Computed values

When P42/mnm MnF2(110) on Pmn21 AgCd2GaS4(100) is calculated with r²SCAN+rVV10 with HSE06 band edges, the Ev(MnF2) - Ev(AgCd2GaS4) is -0.65 eV and the Ec(MnF2) - Ec(AgCd2GaS4) is 1.95 eV.